First-principles data

With r²SCAN+DMFT at 600 K with a fixed double counting, we obtain for MnFe3SiTe2Cl2 (space group P3m1) (double counting: fixed, kelvin: 600) a magnetic ions' share of the states at the poorer edge of the gap by DMFT, taken as 0 if there is no gap or a wide band sets it of 0.00 %.